DFT results

formula	space group	system	theory	density of states N(E) averaged over approximately EF ± 0.4 eV [states/eV per atom]
L12 Cu3Pt	-	iridium dopant on a platinum site (Ir(Pt)), on 1 of 8 sublattice sites	DFT (LDA)	0.493
Cr3Si-type Mo3Si	-	gallium dopant on a silicon site (Ga(Si)), on 1 of 8 sublattice sites	DFT-PBEsol	0.483
Mo3ReS7Te	P3m1	-	optB88-vdW	0.193
Ni6Pt3TaTi2	Pmm2	-	DFT (LDA)	0.577